First-principles data

V5B2Si (I4/mcm), +2% uniaxial strain along [001]
functional: PBEsol
density of states within about 0.4 eV of the Fermi level: 0.473 states/eV per atom
energy relative to the unstrained cell: 4.917 meV/atom
uniaxial stress, positive in tension: 7.202 GPa

HfTiTa2Si4 (Pmm2)
functional: PBE
formation energy: -0.34 eV per atom

CuCoBa₂O₆ (P3̄m1, trigonal)
functional: PBEsol
remark: doubtful
volume: 13.2 Å³ per atom

LaRbF₄ (R3̄m, rhombohedral), +1.6% biaxial strain parallel to (0001), zero out-of-plane strain
functional: PBE0@PBE
theoretical smallest direct gap: 9.670 eV